DFT results

1. gaseous Hf(OMe)3(OSiMe3)⁺, doublet, cation of: trimethoxo(trimethylsiloxo)hafnium: ωB97X-D3(BJ) stockholder (Hirshfeld) charge on Hf 0.93 e, algebraically smallest sum of Hirshfeld atomic charges over one CH₃O ligand -0.17 e, max. Hirshfeld charge per OMe ligand -0.15 e, Hirshfeld partial charge on OSiMe3 0.54 e, Hirshfeld atomic spin population of hafnium 0.00, Hirshfeld spin population on each methoxy ligand 0